Simulation summary

Formula, Space group, Functional, Formation energy [eV/atom]
SrAg2Sn2, P4/nmm, DFT (LDA), -0.41
Ba2SrRuS6, I4/m, MACE-MPA-0 (machine-learned potential), -1.17